| compound | system | functional | remark | result |
|---|---|---|---|---|
| SiOCH, modeled as methylated amorphous SiO2 with 2.8 Si-CH3 and 1.4 OH per nm² | reaction O-H* + AlHMe2 → O-AlMe2* + H2 (AlHMe2 = hydridodimethylaluminium) at a full inhibitor layer of (dimethylamino)trimethylsilane (bound by SiMe3(NMe2) + H* → SiC3H9* + C2H7N; 0.7 per nm²), 1.45 nm² cell, gas at 10 Pa | transition-state theory on ωB97M-V//r2SCAN+rVV10 | not checked against measurements; one patch of a glass that a learned potential made; the slab may have a lower form; with estimated vibrations | common logarithm of the net per-site reaction rate in s⁻¹ at 150 °C, competition from other reactions ignored -7.1; common logarithm of the net per-site reaction rate in s⁻¹ at 250 °C, competition from other reactions ignored -6.0; common logarithm of the net per-site reaction rate in s⁻¹ at 350 °C, competition from other reactions ignored -5.3 |
| bare Co(0001) surface | bis(ethylbenzene)molybdenum adsorbed, 1.47 nm² cell | transition-state theory on r2SCAN+rVV10 | a structure isn't fully relaxed; the adsorbed molecule has a nearly broken bond | Arrhenius activation energy Ea,des for desorption of the intact molecule, T = 250 °C 2.01 eV; log10 of the desorption prefactor of the molecularly adsorbed species in s⁻¹ at 250 °C 17.4; log10 of the first-order rate constant for molecular desorption in s⁻¹ at 150 °C -6.5; log10 of the first-order rate constant for molecular desorption in s⁻¹ at 250 °C -1.9; log10 of the first-order rate constant for molecular desorption in s⁻¹ at 350 °C 1.2; log10 of the first-order rate constant for molecular desorption in s⁻¹ at 450 °C 3.4 |
| bare W(110) surface | reaction C6H9* + H2O → BuCCH + OH* at a full inhibitor layer of 1-hexyne (bound by BuCCH → C6H9* + ½ H2; 5.4 per nm²), 1.48 nm² cell | r2SCAN+rVV10 | this method missed its lab check on layers' densities and losses | activation energy Ea referenced to the adsorbed state 0.40 eV; apparent activation energy relative to the separated reactants -0.05 eV; final-state energy with products adsorbed, relative to reactants at infinite separation -1.59 eV; net reaction energy with reactants and products at infinite separation 2.90 eV; byproduct desorption energy, E_des 4.50 eV |
| adsorbate-free Cu(111) against model SiOCH (methylated a-SiO2, 2.8 Si-bound CH3 and 1.4 OH per square nanometre) | initial uptake of dicarbonyl(cyclopentadienyl)(ethyl)ruthenium with no inhibitor, precursor at 10 Pa | transition-state theory on r2SCAN+rVV10 (no better than guessing on published processes) | this method missed its lab check on sticking probabilities; first steps on ideal surfaces, not a film's selectivity; one patch of a glass that a learned potential made; the limits are for a further step that takes 1 s or no time; the slab may have a lower form; this approach missed its lab check on selectivity; uptake on Cu(111) may be too low | lower limit of log10 r_uptake(Cu(111)) − log10 r_uptake(SiOCH) at 250 °C 6.8; lower limit of log10 r_uptake(Cu(111)) − log10 r_uptake(SiOCH) at 350 °C 5.2 |
| bare Cu(111) surface | reaction [C4H9S]* + Ru(EtCp)(NC4H4) → EtCp* + [C4H9S]Ru(NC4H4) (Ru(EtCp)(NC4H4) = (ethylcyclopentadienyl)(pyrrolyl)ruthenium) at a full inhibitor layer of butanethiol (bound by BuSH → C4H9S* + ½ H2; 6.1 per nm²), less one molecule per cell,, 1.48 nm² cell, gas at 10 Pa | transition-state theory on rev-vdW-DF2//r2SCAN+rVV10 | not checked against measurements; an inhibitor lifts off the surface, over an unknown barrier; an unconfirmed saddle; includes a rearrangement of the surface; the top may be a constrained point on the way into the layer; with estimated vibrations | common logarithm of the net per-site reaction rate in s⁻¹ at 150 °C, competition from other reactions ignored -27.2; common logarithm of the net per-site reaction rate in s⁻¹ at 250 °C, competition from other reactions ignored -21.2; common logarithm of the net per-site reaction rate in s⁻¹ at 350 °C, competition from other reactions ignored -17.2 |
| bare Ru(10-10) | MoO2Cl2 adsorbed on a full inhibitor layer of (dimethylamino)trimethylsilane (bound by SiMe3(NMe2) → SiC5H14N* + ½ H2; 2.2 per nm²), less one molecule per cell,, 0.92 nm² cell | transition-state theory on rev-vdW-DF2//r2SCAN+rVV10 | not checked against measurements; its electronic state is in doubt; r2SCAN+rVV10's magnetism here may be an artefact; with estimated vibrations | Arrhenius activation energy Ea,des for desorption of the intact molecule, T = 400 °C 3.53 eV; log10 of the first-order rate constant for molecular desorption in s⁻¹ at 250 °C -16.7; log10 of the first-order rate constant for molecular desorption in s⁻¹ at 400 °C -9.1; log10 of the first-order rate constant for molecular desorption in s⁻¹ at 550 °C -4.3 |
| amorphous HfO2 with 6.7 OH per nm² | reaction C6H6O3P* + H* → C6H6 + HO3P* at a full inhibitor layer of phenylphosphonic acid (bound by PhPO3H2 + OH* → PC6H5O3* + H* + H2O; 3.3 per nm²), 1.19 nm² cell | transition-state theory on optB88-vdW//r2SCAN+rVV10 | r2SCAN+rVV10 missed its lab check on layers' densities and losses; one patch of a glass that a learned potential made; other bonds change too | log10 kr (reverse reaction, kr in s⁻¹) at 250 °C 7.5; Arrhenius activation energy for desorption of the gaseous product at 250 °C 0.59 eV; log10 of the desorption rate constant of the gaseous product in s⁻¹ at 250 °C 9.9 |
| bare NiAl(110) | butanethiol adsorbed, 0.92 nm² cell, gas at 10 Pa | transition-state theory on r2SCAN+rVV10 | not checked against measurements | log10 of the equilibrium fractional coverage by the intact molecule at 250 °C, ignoring reactions -4.9 |
| Mo native oxide, modeled as a-MoO3 with 4.1 OH/nm² | bis(ethylcyclopentadienyl)ruthenium adsorbed on a full inhibitor layer of acetic acid (bound by AcOH + OH* → C2H3O2* + H2O; 4.1 per nm²), 1.46 nm² cell, gas at 10 Pa | transition-state theory on r2SCAN+rVV10 | not checked against measurements; a structure isn't fully relaxed; its electronic state is in doubt; one patch of a glass that a learned potential made; the reference layer relaxed to a lower form; with estimated vibrations | log10 of the equilibrium fractional coverage by the intact molecule at 250 °C, ignoring reactions -8.5 |
| (0001)-oriented wurtzite ZnO with a hydroxyl-terminated surface carrying 5.6 bridged OH groups/nm² | bis(cyclopentadienyl)ruthenium adsorbed, 1.08 nm² cell, gas at 10 Pa | transition-state theory on optB88-vdW//r2SCAN+rVV10 | not checked against measurements; the polar slab has an unscreened field | log10 of the equilibrium fractional coverage by the intact molecule at 250 °C, ignoring reactions -5.3 |
| amorphous Si3N4 with 4.3×10¹⁴ cm⁻² NH2 and 4.3×10¹⁴ cm⁻² NH | reaction [C2H4S2]H* + Hf(NMe2)4 → [C2H4S2]Hf(NMe2)3* + HNMe2 (Hf(NMe2)4 = tetrakis(dimethylamido)hafnium) at a full inhibitor layer of 1,2-ethanedithiol (bound by ethanedithiol + NH2* → C2H5S2* + NH3; 3.4 per nm²), 1.16 nm² cell | rev-vdW-DF2//r2SCAN+rVV10 | not checked against measurements; its edge-sharing tetrahedra may be unusually reactive; one patch of a glass that a learned potential made; the reference layer relaxed to a lower form; the slab has a lower form | final-state energy with products adsorbed, relative to reactants at infinite separation -1.71 eV; net reaction energy with reactants and products at infinite separation -0.95 eV |
| NH-terminated TiN(111) (a full NH monolayer on the sites of the next N layer) | reaction MoF6 → MoF5* + F*, 0.93 nm² cell, gas at 10 Pa | transition-state theory on r2SCAN+rVV10 | this method missed its lab check on sticking probabilities; a structure isn't fully relaxed; crowded by its periodic images; the adsorbed molecule is an ion; the product can fall back, so it assumes a further step that takes 1 s | common logarithm of the net per-site reaction rate in s⁻¹ at 150 °C, competition from other reactions ignored -3.9; common logarithm of the net per-site reaction rate in s⁻¹ at 250 °C, competition from other reactions ignored -2.5; common logarithm of the net per-site reaction rate in s⁻¹ at 350 °C, competition from other reactions ignored -2.1; common logarithm of the net per-site reaction rate in s⁻¹ at 450 °C, competition from other reactions ignored -1.9 |